Relaxed structures from a DFT study of Te on As's site at the As core of the Lomer edge dislocation in GaAs (F-43m)

They can include metastable forms and reference structures, such as a clean host or a free molecule. Learned potentials proposed many of the starting structures, and made any amorphous part.

The defect in the dipole's cell (As279Ga280Te, charge +1), relaxed in r2SCAN:
560
Lattice="19.9079 -20.1493 -2.0116 19.9108 20.1493 1.9971 0 0 16.0337" pbc="T T T"
Ga 19.96 -18.007 -0.008
As 22.048 -16.566 -0.008
As 18.086 -16.51 -0.008
Ga 20.441 -12.25 -0.008
Ga 24.431 -12.286 -0.009
Ga 16.547 -12.141 -0.006
Ga 12.626 -11.953 -0.005
As 26.51 -10.886 -0.01
As 18.532 -10.754 -0.006
As 22.453 -10.814 -0.009
As 10.615 -10.655 -0.004
As 14.642 -10.673 -0.006
Ga 8.633 -6.668 -0.003
Ga 12.598 -6.668 -0.005
Ga 16.498 -6.559 -0.006
Ga 20.365 -6.476 -0.008
Ga 24.373 -6.474 -0.01
Ga 28.465 -6.385 -0.011
Ga 32.586 -6.385 -0.012
As 10.615 -5.358 -0.004
As 6.727 -5.22 -0.003
As 14.504 -5.221 -0.005
As 18.355 -5.034 -0.007
As 22.316 -5.029 -0.009
As 26.353 -4.981 -0.011
As 34.698 -4.981 -0.013
As 30.525 -4.861 -0.013
Ga 9.399 -1.235 -0.004
Ga 11.833 -1.236 -0.004
Ga 5.556 -0.821 -0.002
Ga 15.675 -0.82 -0.007
Ga 1.546 -0.744 -0.001
Ga 19.686 -0.743 -0.008
Ga 23.717 -0.704 -0.01
Ga 27.792 -0.651 -0.016
Ga 37.334 -0.704 -0.014
Ga 33.259 -0.65 -0.018
As 19.558 -19.405 1.997
Ga 18.298 -15.095 2
Ga 22.261 -15.143 1.996
As 20.331 -13.673 1.997
As 24.347 -13.739 1.995
As 16.478 -13.52 1.998
Ga 18.53 -9.359 1.998
Ga 22.453 -9.369 1.995
Ga 26.498 -9.398 1.994
Ga 10.615 -9.318 2.007
Ga 14.629 -9.323 1.999
As 8.604 -8.01 2.002
As 12.625 -8.01 2
As 16.581 -7.928 1.998
As 20.47 -7.9 1.996
As 24.462 -7.932 1.994
As 28.511 -7.879 1.993
Ga 10.615 -4.026 2.001
Ga 6.846 -3.86 2.001
Ga 14.386 -3.86 2
Ga 18.157 -3.623 1.997
Ga 22.124 -3.599 1.995
Ga 26.21 -3.53 1.994
Ga 34.841 -3.53 1.992
Ga 30.526 -3.375 1.993
As 8.792 -2.509 2
As 12.439 -2.51 2
As 5.122 -2.212 2.002
As 16.109 -2.211 1.998
As 20.046 -2.147 1.997
As 24.053 -2.12 1.995
As 36.997 -2.12 1.99
As 28.217 -2.034 1.994
As 32.835 -2.034 1.991
Ga 8.185 1.91 2.002
Ga 13.047 1.91 1.999
Ga 4.058 2.097 2.004
Ga 17.174 2.098 1.997
Ga 21.18 2.142 1.996
Ga 25.1 2.201 1.996
Ga 35.951 2.202 1.99
Ga 28.68 2.532 1.994
Ga 32.369 2.537 1.994
As 10.615 3.106 2
As 6.242 3.467 2.002
As 14.99 3.466 1.999
As 19.093 3.583 1.997
As 23.054 3.639 1.996
As 26.753 3.928 1.994
As 34.297 3.929 1.992
Te 30.523 4.324 1.995
Ga 8.6 7.715 2.001
Ga 12.633 7.715 2
Ga 16.71 7.863 1.998
Ga 20.701 7.899 1.997
Ga 24.594 8.008 1.995
Ga 28.516 8.196 1.993
As 10.617 9.24 2
As 14.631 9.263 1.999
As 18.689 9.335 1.998
As 22.609 9.396 1.995
As 26.499 9.476 1.995
Ga 24.644 13.591 1.995
Ga 16.77 13.675 1.999
Ga 20.776 13.673 1.997
As 18.826 15.121 1.997
As 22.786 15.114 1.996
Ga 19.956 -18.005 4.002
As 22.046 -16.566 4
As 18.078 -16.513 4.002
Ga 24.432 -12.286 3.999
Ga 20.442 -12.25 4.001
Ga 16.549 -12.14 4.004
Ga 12.648 -11.946 4.027
As 26.511 -10.886 3.998
As 18.534 -10.753 4.002
As 22.454 -10.813 3.999
As 10.615 -10.667 4.007
As 14.655 -10.66 4.01
Ga 8.632 -6.668 4.008
Ga 12.599 -6.667 4.005
Ga 16.498 -6.559 4.003
Ga 20.365 -6.476 4
Ga 24.373 -6.474 3.999
Ga 28.465 -6.385 3.998
Ga 32.586 -6.385 3.997
As 10.615 -5.358 4.005
As 6.726 -5.22 4.005
As 14.504 -5.22 4.004
As 18.355 -5.034 4.001
As 22.316 -5.029 4
As 26.353 -4.981 3.999
As 34.697 -4.981 3.997
As 30.525 -4.861 3.998
Ga 9.399 -1.235 4.004
Ga 11.833 -1.236 4.004
Ga 5.556 -0.821 4.007
Ga 15.675 -0.821 4.002
Ga 1.546 -0.743 4.008
Ga 19.686 -0.743 4.001
Ga 23.717 -0.704 4
Ga 27.792 -0.651 4.003
Ga 33.26 -0.651 4.001
Ga 37.334 -0.704 3.995
As 7.75 0.531 4.006
As 13.481 0.531 4.003
As 3.679 0.695 4.008
As 17.552 0.695 4.001
As 21.582 0.744 4
As 25.615 0.816 4
As 35.437 0.817 3.995
As 29.279 1.308 4.024
As 31.772 1.309 4.021
Ga 10.616 4.631 4.004
Ga 6.404 4.909 4.006
Ga 14.829 4.908 4.003
Ga 18.88 5.006 4.002
Ga 22.844 5.053 4.004
Ga 26.671 5.296 4.01
Ga 34.381 5.296 4.008
As 8.582 6.212 4.005
As 12.651 6.212 4.004
As 16.793 6.41 4.003
As 20.81 6.476 4.002
As 24.663 6.629 3.999
As 28.476 6.872 4.011
As 32.575 6.872 4.01
Ga 10.617 10.743 4.004
Ga 14.644 10.751 4.003
Ga 18.689 10.78 4.002
Ga 22.611 10.791 4
Ga 26.512 10.826 4
As 16.679 12.217 4.003
As 20.671 12.249 4.001
As 24.561 12.221 3.999
As 12.631 12.27 4.004
Ga 22.985 16.526 4.001
Ga 19.019 16.551 4.002
As 21.096 18.002 4.001
Ga 30.526 5.728 4.202
As 19.557 -19.405 6.006
Ga 18.296 -15.095 6.007
Ga 22.26 -15.143 6.005
As 20.331 -13.673 6.005
As 24.347 -13.739 6.003
As 16.48 -13.518 6.008
Ga 18.532 -9.358 6.006
Ga 22.454 -9.368 6.004
Ga 26.499 -9.397 6.002
Ga 10.615 -9.321 6.012
Ga 14.633 -9.317 6.014
As 8.604 -8.011 6.011
As 12.625 -8.01 6.009
As 16.585 -7.924 6.009
As 20.472 -7.899 6.005
As 24.463 -7.932 6.003
As 28.511 -7.879 6.002
Ga 10.615 -4.025 6.008
Ga 6.846 -3.859 6.009
Ga 14.386 -3.859 6.008
Ga 18.158 -3.622 6.004
Ga 22.125 -3.598 6.004
Ga 26.211 -3.53 6.004
Ga 34.841 -3.53 6.002
Ga 30.526 -3.371 6.002
As 8.791 -2.509 6.008
As 12.439 -2.51 6.008
As 5.121 -2.211 6.011
As 16.11 -2.211 6.006
As 20.047 -2.147 6.005
As 24.054 -2.12 6.004
As 36.996 -2.12 6
As 28.216 -2.035 6.008
As 32.835 -2.035 6.006
Ga 8.184 1.91 6.01
Ga 13.047 1.91 6.007
Ga 4.057 2.098 6.012
Ga 17.176 2.098 6.005
Ga 21.184 2.144 6.005
Ga 25.116 2.2 6.008
Ga 35.936 2.201 6.002
Ga 28.775 2.674 6.014
Ga 32.276 2.673 6.012
As 10.616 3.106 6.009
As 6.241 3.467 6.01
As 14.991 3.466 6.007
As 19.094 3.583 6.006
As 23.062 3.636 6.006
As 26.76 3.929 6.011
As 34.291 3.929 6.009
Ga 8.6 7.715 6.009
Ga 12.633 7.715 6.008
Ga 16.709 7.863 6.007
Ga 20.7 7.899 6.006
Ga 24.592 8.009 6.006
Ga 28.493 8.203 6.026
As 10.617 9.24 6.009
As 14.63 9.263 6.008
As 18.687 9.335 6.007
As 22.607 9.396 6.004
As 26.486 9.489 6.01
Ga 24.644 13.591 6.004
Ga 16.77 13.675 6.007
Ga 20.776 13.673 6.005
As 18.825 15.121 6.006
As 22.786 15.114 6.004
As 30.526 4.254 6.051
Ga 19.956 -18.005 8.01
As 22.046 -16.566 8.009
As 18.078 -16.512 8.009
Ga 24.432 -12.286 8.007
Ga 20.442 -12.25 8.009
Ga 16.549 -12.137 8.011
Ga 12.634 -11.967 8.012
As 26.511 -10.886 8.007
As 18.535 -10.752 8.01
As 22.454 -10.814 8.007
As 10.615 -10.669 8.013
As 14.643 -10.673 8.011
Ga 8.632 -6.667 8.014
Ga 12.598 -6.666 8.012
Ga 16.501 -6.554 8.011
Ga 20.366 -6.475 8.009
Ga 24.373 -6.473 8.008
Ga 28.466 -6.383 8.006
Ga 32.585 -6.384 8.005
As 10.615 -5.357 8.013
As 6.726 -5.219 8.014
As 14.504 -5.22 8.012
As 18.358 -5.031 8.01
As 22.317 -5.028 8.008
As 26.353 -4.981 8.008
As 34.697 -4.981 8.006
As 30.525 -4.859 8.007
Ga 9.399 -1.235 8.013
Ga 11.833 -1.236 8.013
Ga 5.556 -0.82 8.015
Ga 15.675 -0.82 8.01
Ga 1.545 -0.743 8.016
Ga 19.687 -0.743 8.01
Ga 23.719 -0.702 8.009
Ga 37.332 -0.702 8.004
Ga 27.806 -0.629 8.008
Ga 33.245 -0.629 8.006
As 7.75 0.531 8.015
As 13.481 0.531 8.011
As 3.678 0.695 8.016
As 17.552 0.696 8.009
As 21.582 0.744 8.009
As 25.616 0.814 8.01
As 35.435 0.816 8.005
As 29.28 1.333 8.009
As 31.771 1.333 8.008
Ga 10.616 4.631 8.013
Ga 6.404 4.909 8.015
Ga 14.829 4.908 8.011
Ga 18.881 5.007 8.01
Ga 22.845 5.053 8.01
Ga 26.674 5.311 8.014
Ga 34.378 5.31 8.011
Ga 30.526 5.59 8.033
As 8.582 6.212 8.013
As 12.651 6.211 8.012
As 16.793 6.41 8.011
As 20.81 6.476 8.01
As 24.66 6.632 8.009
As 28.512 6.84 8.01
As 32.54 6.841 8.008
Ga 10.617 10.743 8.013
Ga 14.643 10.751 8.012
Ga 18.688 10.78 8.011
Ga 22.61 10.792 8.009
Ga 26.508 10.832 8.015
As 16.679 12.217 8.012
As 20.67 12.25 8.009
As 24.557 12.226 8.01
As 12.631 12.27 8.013
Ga 22.984 16.527 8.009
Ga 19.018 16.551 8.01
As 21.095 18.003 8.009
As 19.557 -19.405 10.014
Ga 18.296 -15.095 10.012
Ga 22.26 -15.143 10.012
As 20.331 -13.673 10.013
As 24.347 -13.738 10.012
As 16.48 -13.518 10.014
Ga 18.531 -9.358 10.014
Ga 22.453 -9.369 10.012
Ga 26.499 -9.398 10.011
Ga 10.615 -9.321 10.013
Ga 14.633 -9.317 10.008
As 8.604 -8.011 10.017
As 12.625 -8.01 10.015
As 16.584 -7.924 10.013
As 20.472 -7.899 10.013
As 24.463 -7.933 10.011
As 28.511 -7.879 10.01
Ga 10.615 -4.025 10.017
Ga 6.846 -3.859 10.018
Ga 14.386 -3.859 10.016
Ga 18.158 -3.622 10.014
Ga 22.125 -3.598 10.012
Ga 26.214 -3.526 10.011
Ga 34.837 -3.526 10.009
Ga 30.526 -3.366 10.01
As 8.791 -2.509 10.017
As 12.439 -2.51 10.017
As 5.121 -2.211 10.02
As 16.11 -2.211 10.015
As 20.047 -2.146 10.014
As 24.055 -2.12 10.012
As 36.996 -2.12 10.007
As 28.218 -2.029 10.011
As 32.833 -2.029 10.009
Ga 8.184 1.91 10.019
Ga 13.047 1.91 10.015
Ga 4.057 2.098 10.02
Ga 17.176 2.098 10.014
Ga 21.185 2.144 10.013
Ga 25.12 2.205 10.013
Ga 35.932 2.206 10.007
Ga 28.787 2.677 10.011
Ga 32.264 2.677 10.01
As 10.616 3.106 10.017
As 6.241 3.467 10.019
As 14.991 3.466 10.016
As 19.094 3.583 10.014
As 23.063 3.636 10.013
As 26.766 3.929 10.011
As 34.285 3.93 10.009
As 30.526 4.268 10.011
Ga 8.6 7.715 10.018
Ga 12.633 7.715 10.016
Ga 16.709 7.863 10.015
Ga 20.7 7.899 10.013
Ga 24.592 8.012 10.012
Ga 28.507 8.182 10.011
As 10.617 9.24 10.017
As 14.63 9.263 10.016
As 18.687 9.335 10.015
As 22.606 9.397 10.012
As 26.498 9.476 10.012
Ga 24.641 13.596 10.012
Ga 16.769 13.675 10.016
Ga 20.775 13.674 10.014
As 18.825 15.121 10.014
As 22.783 15.118 10.013
Ga 19.956 -18.005 12.017
As 22.046 -16.566 12.017
As 18.078 -16.513 12.016
Ga 24.432 -12.286 12.016
Ga 20.442 -12.25 12.017
Ga 16.549 -12.14 12.017
Ga 12.648 -11.946 11.997
As 26.511 -10.886 12.015
As 18.534 -10.753 12.019
As 22.454 -10.813 12.016
As 10.615 -10.667 12.018
As 14.654 -10.66 12.012
Ga 8.632 -6.668 12.02
Ga 12.599 -6.667 12.018
Ga 16.498 -6.559 12.019
Ga 20.365 -6.476 12.017
Ga 24.373 -6.473 12.015
Ga 28.466 -6.384 12.014
Ga 32.585 -6.384 12.013
As 10.615 -5.358 12.021
As 6.726 -5.22 12.022
As 14.504 -5.22 12.02
As 18.355 -5.034 12.018
As 22.316 -5.029 12.017
As 26.353 -4.981 12.013
As 34.697 -4.981 12.011
As 30.525 -4.859 12.013
Ga 9.399 -1.235 12.021
Ga 11.833 -1.236 12.021
Ga 5.555 -0.821 12.024
Ga 15.675 -0.82 12.019
Ga 1.545 -0.743 12.025
Ga 19.687 -0.742 12.018
Ga 23.719 -0.702 12.015
Ga 37.331 -0.702 12.011
Ga 27.806 -0.629 12.014
Ga 33.245 -0.629 12.011
As 7.75 0.531 12.023
As 13.481 0.531 12.02
As 3.678 0.695 12.025
As 17.552 0.695 12.018
As 21.582 0.744 12.017
As 25.616 0.814 12.015
As 35.435 0.816 12.01
As 29.28 1.333 12.013
As 31.771 1.333 12.012
Ga 10.616 4.631 12.021
Ga 6.404 4.909 12.023
Ga 14.829 4.908 12.02
Ga 18.881 5.007 12.018
Ga 22.845 5.053 12.016
Ga 26.674 5.31 12.009
Ga 34.377 5.31 12.007
Ga 30.526 5.59 11.989
As 8.582 6.212 12.022
As 12.651 6.211 12.021
As 16.793 6.41 12.019
As 20.81 6.476 12.018
As 24.66 6.631 12.015
As 28.512 6.84 12.012
As 32.54 6.841 12.01
Ga 10.617 10.743 12.021
Ga 14.643 10.751 12.02
Ga 18.688 10.78 12.019
Ga 22.61 10.792 12.016
Ga 26.508 10.831 12.009
As 16.679 12.216 12.02
As 20.67 12.25 12.018
As 24.557 12.225 12.013
As 12.631 12.27 12.021
Ga 22.984 16.527 12.018
Ga 19.017 16.551 12.019
As 21.095 18.003 12.018
As 19.558 -19.405 14.022
Ga 18.298 -15.096 14.019
Ga 22.261 -15.143 14.021
As 20.331 -13.673 14.021
As 24.347 -13.739 14.02
As 16.478 -13.52 14.024
Ga 18.53 -9.359 14.023
Ga 22.453 -9.369 14.02
Ga 26.499 -9.398 14.019
Ga 10.615 -9.317 14.018
Ga 14.629 -9.323 14.023
As 8.604 -8.01 14.025
As 12.625 -8.01 14.023
As 16.581 -7.928 14.024
As 20.47 -7.9 14.021
As 24.462 -7.932 14.019
As 28.511 -7.879 14.018
Ga 10.615 -4.026 14.025
Ga 6.846 -3.86 14.026
Ga 14.386 -3.86 14.024
Ga 18.157 -3.623 14.022
Ga 22.124 -3.598 14.021
Ga 26.211 -3.53 14.017
Ga 34.841 -3.53 14.015
Ga 30.526 -3.371 14.017
As 8.792 -2.509 14.025
As 12.439 -2.51 14.025
As 5.122 -2.212 14.028
As 16.109 -2.211 14.023
As 20.046 -2.147 14.022
As 24.054 -2.12 14.02
As 36.996 -2.12 14.015
As 28.216 -2.036 14.013
As 32.835 -2.036 14.011
Ga 8.184 1.91 14.027
Ga 13.047 1.91 14.024
Ga 4.057 2.098 14.029
Ga 17.175 2.098 14.022
Ga 21.184 2.144 14.021
Ga 25.116 2.2 14.018
Ga 35.936 2.201 14.012
Ga 28.775 2.674 14.009
Ga 32.276 2.674 14.008
As 10.615 3.106 14.025
As 6.241 3.467 14.027
As 14.991 3.466 14.024
As 19.094 3.583 14.022
As 23.062 3.636 14.02
As 26.76 3.929 14.011
As 34.29 3.929 14.009
As 30.525 4.255 13.97
Ga 8.6 7.716 14.026
Ga 12.633 7.715 14.025
Ga 16.709 7.863 14.023
Ga 20.7 7.899 14.021
Ga 24.592 8.009 14.018
Ga 28.493 8.202 13.996
As 10.617 9.24 14.025
As 14.63 9.263 14.024
As 18.687 9.335 14.023
As 22.607 9.396 14.021
As 26.487 9.489 14.013
Ga 24.644 13.59 14.02
Ga 16.769 13.675 14.023
Ga 20.776 13.673 14.023
As 18.825 15.121 14.023
As 22.786 15.115 14.022
Ga 30.527 5.727 15.82
As 7.75 0.531 16.031
As 13.48 0.531 16.028
As 3.679 0.695 16.033
As 17.552 0.695 16.026
As 21.581 0.744 16.025
As 25.615 0.816 16.025
As 35.438 0.817 16.019
As 29.28 1.308 15.999
As 31.772 1.31 15.999
Ga 10.616 4.631 16.03
Ga 6.404 4.909 16.031
Ga 14.829 4.908 16.028
Ga 18.881 5.006 16.026
Ga 22.844 5.053 16.023
Ga 26.671 5.295 16.011
Ga 34.381 5.296 16.009
As 8.582 6.212 16.03
As 12.651 6.212 16.029
As 16.794 6.41 16.028
As 20.81 6.476 16.026
As 24.663 6.629 16.025
As 28.477 6.871 16.01
As 32.576 6.872 16.009
Ga 10.617 10.743 16.03
Ga 14.643 10.751 16.028
Ga 18.689 10.78 16.027
Ga 22.611 10.791 16.025
Ga 26.512 10.826 16.024
As 16.679 12.217 16.028
As 20.671 12.249 16.026
As 24.561 12.221 16.025
As 12.631 12.27 16.029
Ga 22.985 16.526 16.026
Ga 19.018 16.551 16.027
As 21.095 18.002 16.026
